DFT results

formula, method, mean Fermi speed [10⁵ m/s], C11 [GPa], C12 [GPa], C44 [GPa]
body-centered cubic Ag, r²SCAN+D3(BJ), 14.44, 103.1, 112.8, 63.04